transition-state theory on r2SCAN+rVV10 gives the reaction [C2H2O2]H* + RuO4 → [C2H2O2]ORuO2(OH)* at a full inhibitor layer of acetic acid (bound by AcOH + OH* → C2H3O2* + H2O; 0.7 per nm²) on methyl-functionalized amorphous SiO2 (model of SiOCH) with 2.8 Si-CH3/nm² and 1.4 OH/nm² (supercell area 1.45 nm², p_gas = 10 Pa) (remark: not checked against measurements; one patch of a glass that a learned potential made; the product can fall back, so it assumes a further step that takes 1 s; the slab may have a lower form; with estimated vibrations) a base-10 logarithm of the per-site net rate in s⁻¹ at 150 °C, assuming no competing reactions of -9.2, a base-10 logarithm of the per-site net rate in s⁻¹ at 250 °C, assuming no competing reactions of -7.5 and a base-10 logarithm of the per-site net rate in s⁻¹ at 350 °C, assuming no competing reactions of -7.0.